Relaxed structures from a DFT study of an O vacancy near the interface of SiO2 on Si3N4 (model 2)

They can include metastable forms and reference structures, such as a clean host or a free molecule. Learned potentials proposed many of the starting structures, and made any amorphous part.

A periodic cell (H34N162O143Si188), relaxed in HSE06:
527
Lattice="11.3 11.3 0 -11.3 11.3 0 -0.2279 0.9257 25.4412" pbc="T T T"
O -1.445 2.14 0.098
O 3.106 3.389 0.13
O -0.805 9.27 0.113
Si -9.787 11.962 0.144
Si 1.519 11.966 0.144
O -1.441 13.441 0.1
O 3.108 14.693 0.136
O -0.815 20.569 0.112
H -5 5.014 0.377
H -4.995 16.321 0.38
H -8.876 9.165 0.684
H 2.435 9.18 0.682
N -4.073 5.166 0.754
O -0.629 6.544 0.825
N -4.068 16.472 0.758
O -0.625 17.846 0.833
N 2.086 5.814 0.865
H -3.696 8.985 0.92
H 7.616 8.99 0.927
Si -2.588 12.591 0.9
Si 8.708 12.59 0.898
N 2.088 17.115 0.873
O -8.391 12.231 0.969
O 2.913 12.236 0.971
H 2.617 6.625 1.159
N -4.337 8.274 1.224
N 6.972 8.28 1.231
N -10.973 11.456 1.244
N 0.331 11.461 1.243
H 2.62 17.926 1.166
Si 0.236 9.712 1.289
Si 0.227 21.007 1.289
N -3.958 13.646 1.351
N 7.338 13.642 1.352
N 1.838 9.107 1.496
Si -8.207 13.769 1.47
Si 3.094 13.773 1.476
N 1.826 20.395 1.497
N -1.722 4.225 1.554
N -1.717 15.527 1.558
Si -3.997 6.613 1.659
Si -3.992 17.917 1.664
Si -3.422 3.947 1.792
Si -3.418 15.251 1.794
H -5.637 11.736 1.902
H 5.656 11.736 1.907
N 1.57 2.991 2.213
Si 1.719 4.803 2.205
Si -1.119 5.736 2.168
N 1.573 14.294 2.222
Si 1.722 16.106 2.216
Si -1.115 17.038 2.175
Si -5.29 13.082 2.394
Si 6.007 13.081 2.398
N -5.451 6.648 2.524
N 5.853 6.656 2.528
Si -5.439 8.335 2.543
Si 5.87 8.342 2.55
N -2.084 12.141 2.504
N 9.211 12.138 2.503
N -6.812 14.026 2.479
N 4.487 14.028 2.487
N -2.576 6.499 2.746
N -0.496 9.773 2.823
Si -0.497 11.493 2.769
Si 10.798 11.489 2.77
N -2.572 17.802 2.752
N -0.503 21.068 2.825
N -6.996 8.894 2.928
N 4.316 8.909 2.932
N 0.359 5.537 3.036
Si -8.633 9.304 3.007
Si 2.679 9.315 3.007
N 0.361 16.839 3.046
H 5.348 6.013 3.103
H 5.345 17.304 3.099
H -1.166 9.133 3.215
H -1.175 20.43 3.216
H -8.587 11.666 3.255
H 2.706 11.676 3.272
N -3.817 4.251 3.487
N -3.813 15.555 3.488
N 2.751 4.874 3.573
N 2.752 16.176 3.584
N -8.491 10.845 3.823
N 2.817 10.852 3.833
Si 1.101 2.442 3.885
Si 1.104 13.746 3.893
Si -7.512 14.813 3.925
Si 3.789 14.814 3.935
Si -2.844 12.531 4.002
Si 8.453 12.527 4.003
N -4.509 13.036 3.966
N 6.788 13.034 3.97
N 0.265 0.937 4.112
N -4.847 8.918 4.104
N 6.463 8.922 4.112
N 0.269 12.242 4.112
Si -3.14 5.664 4.166
N 1.953 8.287 4.181
Si -3.137 16.967 4.172
N 1.946 19.584 4.192
H 0.998 8.601 4.333
H 0.992 19.902 4.348
Si 1.21 5.068 4.483
Si 1.211 16.371 4.494
Si -6.506 8.789 4.607
Si 4.802 8.798 4.612
N -8.64 13.697 4.583
N 2.662 13.699 4.599
Si -4.591 14.63 4.718
Si 6.709 14.629 4.722
N 0.342 3.626 4.902
N 0.343 14.929 4.911
N -2.127 2.438 5.054
N -2.124 13.74 5.057
N -6.251 15.056 5.055
N 5.049 15.054 5.066
N -1.737 5.453 5.195
N -4.284 6.413 5.227
N -7.063 7.205 5.196
N 4.244 7.211 5.191
N -2.459 11.264 5.183
N 8.839 11.261 5.185
N -1.737 16.754 5.203
N -4.283 17.715 5.233
Si -3.996 8.12 5.334
Si 7.308 8.122 5.344
Si 2.582 7.42 5.495
N -2.313 8.236 5.522
Si -7.969 11.132 5.454
Si 3.335 11.137 5.466
Si 2.578 18.722 5.508
N -2.31 19.535 5.534
Si -1.232 3.831 5.613
Si -1.231 15.133 5.621
N 1.749 5.916 5.796
Si -10.891 11.567 5.777
Si 0.41 11.57 5.776
N 1.748 17.215 5.811
N -7.066 9.772 5.863
N 4.245 9.781 5.87
N -0.108 9.903 5.92
N -0.109 21.201 5.937
Si -1.851 9.842 5.95
Si 9.447 9.842 5.96
Si -5.774 6.699 6.146
Si 5.526 6.703 6.149
N -7.031 12.402 6.192
N 4.266 12.405 6.221
Si -8.463 13.326 6.232
Si 2.835 13.329 6.25
N -9.336 11.802 6.34
N 1.962 11.803 6.347
Si -2.098 12.56 6.295
Si 9.201 12.56 6.294
N -3.953 15.094 6.267
N 7.348 15.094 6.269
Si -1.744 6.778 6.372
Si -1.744 18.076 6.383
N -5.063 8.219 6.706
N 6.238 8.223 6.714
Si -6.44 15.153 6.81
Si 4.861 15.154 6.822
N -0.541 1.155 6.921
N -0.54 12.457 6.923
N -0.295 7.21 7.146
N 2.053 8.03 7.053
Si 0.508 8.803 7.132
N -8.116 14.772 7.142
N 2.048 19.329 7.069
Si -5.985 9.57 7.225
Si 5.32 9.578 7.235
N 3.187 14.774 7.164
N -0.297 18.505 7.163
Si 0.5 20.099 7.154
Si 1.255 6.46 7.315
N -5.845 16.752 7.297
N 5.459 16.755 7.301
Si 1.254 17.756 7.332
N -1.142 3.801 7.418
Si -4.094 5.176 7.352
N -1.142 15.102 7.427
Si -4.098 16.473 7.351
N -2.509 10.036 7.519
N 8.785 10.038 7.527
N -5.169 11.051 7.483
N 6.132 11.06 7.512
N -2.72 6.171 7.648
N -3.106 12.736 7.646
Si -6.273 12.356 7.703
Si 5.026 12.366 7.733
N 8.199 12.741 7.65
Si -4.009 14.147 7.736
Si 7.295 14.151 7.74
N -2.726 17.468 7.655
N -5.679 13.94 7.815
N 5.626 13.947 7.832
Si -0.474 2.366 8.133
Si -3.613 11.158 8.125
Si 7.693 11.167 8.141
Si -0.47 13.668 8.138
H -2.178 9.38 8.214
H -2.174 20.688 8.221
N 1.121 2.653 8.618
Si 2.357 3.801 8.59
Si -2.03 4.831 8.569
N 0.104 9.512 8.603
H -0.128 10.494 8.573
N 1.124 13.948 8.634
Si 2.36 15.098 8.614
Si -2.039 16.129 8.579
N 0.08 20.801 8.627
H -0.134 21.787 8.6
N -3.599 4.146 8.748
N 1.814 5.483 8.653
N -6.676 9.348 8.736
N 4.622 9.362 8.744
N -3.608 15.441 8.748
N 1.815 16.78 8.673
H -7.145 8.459 8.945
H 4.148 8.473 8.948
N -7.042 12.082 9.256
N 4.263 12.1 9.296
H -3.603 10.984 9.548
H 7.723 11.003 9.567
N -0.925 1.9 9.83
N -0.932 13.205 9.83
Si -6.802 10.515 9.949
N -1.207 5.233 10.014
Si 2.207 6.404 10.048
N 3.696 7.269 10.05
Si 4.5 10.523 9.964
N -1.229 16.533 10.032
N -8.084 14.727 10.104
N 3.207 14.723 10.142
Si 2.204 17.703 10.068
N 3.691 18.571 10.069
Si 0.735 2.165 10.229
Si 0.025 8.821 10.152
Si 0.726 13.464 10.244
Si 0.014 20.115 10.182
H 4.572 6.828 10.286
H 4.568 18.133 10.31
N 1.364 7.834 10.409
N 1.356 19.131 10.423
Si -7.722 13.071 10.477
Si 3.565 13.068 10.525
N -1.536 8.105 10.592
H -4.226 8.406 10.588
H 7.058 8.396 10.617
N -1.553 19.401 10.639
N -9.34 12.447 10.774
N 1.946 12.445 10.802
N -8.218 10.073 10.932
N 3.083 10.066 10.938
Si -1.654 6.5 11.059
Si 2.895 8.395 11.107
N 0.233 10.173 11.149
N -5.536 10.701 11.137
Si -1.687 17.79 11.088
Si 2.888 19.705 11.115
N 5.76 10.714 11.16
N -3.444 12.852 11.203
N 7.863 12.858 11.236
N 0.24 21.473 11.175
N 0.724 3.51 11.257
N 0.705 14.815 11.266
Si -3.021 8.648 11.376
N -2.687 10.32 11.427
Si -1.796 13.277 11.371
Si 9.518 13.275 11.378
H -4.056 13.643 11.363
H 7.255 13.658 11.367
Si -3.045 19.943 11.416
Si 2.307 3.975 11.496
Si -0.588 4.497 11.506
N 8.598 10.313 11.475
Si 2.287 15.277 11.524
Si -0.614 15.791 11.523
N 2.251 5.622 11.573
O -3.231 6.312 11.605
Si -9.575 10.976 11.558
Si 1.716 10.955 11.553
N 2.249 16.923 11.595
O -3.264 17.571 11.627
Si -4.003 11.336 11.713
Si 7.29 11.347 11.748
Si -1.149 10.626 12.012
N -6.834 12.933 12.022
Si -1.152 21.916 12.036
N 4.413 12.91 12.107
N -1.766 3.491 12.188
N -1.802 14.787 12.196
N -0.569 6.03 12.334
O 4.653 5.347 12.358
N -0.856 12.274 12.416
N 10.435 12.264 12.431
O 4.644 16.682 12.427
N -0.598 17.316 12.361
Si -6.18 11.395 12.561
Si 5.103 11.372 12.596
N 3.255 7.855 12.689
N 3.24 19.179 12.7
Si 3.288 6.173 12.812
Si 3.262 17.497 12.843
O 2.733 3.397 12.932
O 7.055 15.244 12.939
O 2.685 14.692 12.966
N -3.116 8.244 13.094
O -4.284 15.055 13.109
N -3.156 19.508 13.127
Si -3.474 6.573 13.256
N 1.56 11.213 13.297
N -9.71 11.298 13.303
Si -3.538 17.824 13.276
H -7.734 8.528 13.397
H 3.616 8.498 13.375
N -4.65 11.41 13.36
N 6.633 11.407 13.389
Si -7.201 13.971 13.39
Si -5.646 15.896 13.408
Si 5.746 16.062 13.428
Si -2.712 3.896 13.537
O 4.071 10.514 13.477
O -7.225 10.575 13.458
Si 3.931 13.844 13.498
N -0.987 10.136 13.65
Si -2.709 15.153 13.588
N -0.97 21.418 13.671
Si -0.052 11.569 13.814
Si -0.039 22.871 13.822
O -4.908 6.183 13.942
O -4.966 17.349 13.916
Si -0.874 6.281 14.047
N -2.406 5.495 14.114
N -2.447 16.769 14.135
Si -0.915 17.561 14.071
O 4.96 14.88 14.23
O 2.943 5.729 14.343
Si -2.111 9.046 14.26
Si 2.905 11.282 14.311
Si -8.334 11.429 14.289
Si -2.122 20.332 14.272
O 2.878 17.076 14.36
O -7.645 12.906 14.547
O 3.461 12.784 14.614
O -1.2 7.75 14.718
O 8.768 14.113 14.735
O -1.226 19.033 14.738
O -2.421 14.092 14.785
O 0.36 5.71 14.917
Si -4.357 11.015 15.012
Si 6.936 11.009 15.037
O 0.307 16.988 14.955
O -3.123 9.932 15.22
O 8.177 9.933 15.229
O 0.046 0.897 15.278
O 0.053 12.177 15.278
Si 1.85 5.563 15.528
Si 1.808 16.87 15.55
O -5.674 10.348 15.699
O 5.621 10.329 15.714
O 2.895 10.544 15.741
O -8.375 10.718 15.732
O -4.122 12.409 15.849
O 7.164 12.396 15.882
O 1.899 4.076 16.17
Si -2.978 13.5 16.195
Si 8.285 13.525 16.174
O 1.883 15.38 16.177
Si -7.042 10.207 16.532
O 2.213 6.672 16.649
Si 4.263 10.157 16.556
O 2.169 17.976 16.676
Si -0.333 0.884 16.852
O 4.063 8.61 16.939
O -7.313 8.655 16.862
Si -0.32 12.163 16.857
O -1.865 12.612 16.983
O 9.433 12.674 16.954
O -3.463 14.801 17.068
O 7.818 14.826 17.054
O 3.042 13.347 17.343
O -8.238 13.354 17.348
Si 1.801 3.049 17.412
O -2.288 5.974 17.412
Si 1.788 14.348 17.412
O -2.292 17.265 17.423
O 0.5 2.105 17.474
O -0.628 8.09 17.541
O 0.08 10.708 17.489
O 0.484 13.407 17.47
O -0.642 19.392 17.549
O 0.038 22.021 17.488
Si 2.974 7.669 17.672
Si 2.95 19.002 17.654
Si -3.403 4.891 17.945
O -6.942 11.088 17.88
O 4.336 11.088 17.869
Si -3.396 16.172 17.955
O -4.889 5.572 18.063
O -4.89 16.837 18.073
Si 0.258 9.265 18.249
Si 0.234 20.58 18.25
Si -1.198 6.777 18.318
O 1.805 8.665 18.314
Si -1.204 18.075 18.326
O 1.786 19.995 18.311
Si -7.523 12.456 18.476
Si 3.765 12.457 18.468
O 3.952 6.762 18.641
O 3.965 18.118 18.613
O 1.787 3.882 18.787
O 0.087 5.881 18.765
O 1.779 15.176 18.79
O 0.081 17.18 18.776
O 4.962 13.374 19.043
O -6.326 13.369 19.058
Si -6.039 17.237 19.178
Si 5.254 17.264 19.16
O -2.819 4.563 19.413
O -2.813 15.85 19.424
Si 0.831 4.787 19.713
O -1.902 7.312 19.683
O -0.427 9.47 19.728
O -8.567 12.124 19.686
O 2.726 12.125 19.683
Si 0.831 16.086 19.718
O -1.909 18.609 19.691
O -0.447 20.778 19.732
O -6.607 15.866 19.831
O 4.683 15.884 19.797
O -2.523 13.414 20.123
O 8.766 13.425 20.111
O -0.379 3.872 20.328
Si -6.343 14.368 20.329
Si 4.945 14.386 20.305
O -0.374 15.168 20.341
Si -1.984 3.649 20.438
O -5.301 6.747 20.378
O -5.292 18.036 20.383
Si -1.977 14.939 20.451
Si -1.42 8.528 20.633
Si -1.43 19.829 20.638
O 1.876 5.442 20.765
O -4.863 11.767 20.793
O 6.429 11.778 20.788
O 1.881 16.741 20.765
Si -3.819 12.993 21.006
Si 7.47 13.008 20.995
O -4.87 14.254 21.007
O 6.418 14.269 20.986
O -2.761 9.196 21.259
Si -8.352 12.448 21.262
Si 2.944 12.462 21.256
O -7.557 13.886 21.321
O 3.733 13.905 21.302
O -2.773 20.493 21.262
O -2.412 4.021 21.942
O -0.514 7.97 21.853
O -7.318 11.348 21.874
O 3.978 11.366 21.874
O -0.521 19.272 21.857
Si -5.394 6.516 21.989
O -9.77 12.403 22.05
O 1.528 12.411 22.048
O -2.407 15.313 21.953
Si -5.394 17.811 21.995
Si 2.657 6.041 22.076
Si -5.73 11.331 22.131
Si 5.565 11.341 22.127
Si 2.658 17.342 22.077
O 4.281 6.258 22.208
O 2.104 7.554 22.176
O 4.282 17.563 22.207
O 2.099 18.853 22.176
O -5.189 9.867 22.407
O 6.102 9.874 22.4
O -3.137 12.624 22.435
O 8.156 12.639 22.424
Si -3.771 9.116 22.544
Si 7.517 9.119 22.546
O 1.118 9.93 22.573
O -4.667 16.513 22.595
O 6.628 16.514 22.587
O 1.114 21.227 22.575
O -4.421 7.631 22.706
Si 0.816 8.359 22.68
O -4.435 18.936 22.714
Si 0.812 19.657 22.682
Si -10.51 11.403 23.118
Si 0.795 11.407 23.117
Si -3.388 4.442 23.164
Si -3.386 15.737 23.171
O 2.139 5.058 23.251
O 2.142 16.361 23.254
O -0.815 11.549 23.372
O 10.48 11.547 23.369
O -5.425 12.249 23.455
O 5.873 12.255 23.452
O -2.909 9.824 23.753
O 8.38 9.828 23.752
Si -3.964 12.881 23.806
Si 7.335 12.888 23.8
O -4.059 14.477 23.947
O 7.24 14.484 23.944
O -2.412 5.192 24.211
O 0.582 7.984 24.218
O -2.413 16.491 24.217
O 0.583 19.282 24.221
Si -1.942 10.967 24.44
Si 9.351 10.968 24.438
O 1.039 2.84 24.564
Si 1.56 4.386 24.592
O -9.8 11.624 24.569
O 1.506 11.628 24.567
O 1.044 14.144 24.565
Si 1.563 15.689 24.596
N 0.146 5.265 25.079
N -3.051 12.208 25.12
N 8.245 12.211 25.114
N 0.149 16.567 25.083
Si -1.444 4.669 25.425
Si 0.422 6.945 25.413
Si -1.44 15.97 25.429
Si 0.425 18.246 25.419
